DFT results

Formula, Symmetry, Functional, Remark, Migration barrier for F by vacancies in all three directions [eV]
Rb2AlF5, Pnma, "r2SCAN (on a learned potential's structures, which DFT didn't relax again where its forces were small, with any size correction from that potential's own relaxations)", -, 1.345
PdSnF₆, "R3̄, #148", "r2SCAN (on a learned potential's structures, which DFT didn't relax again where its forces were small, with any size correction from that potential's own relaxations)", here with no correction for the supercell's size, 1.441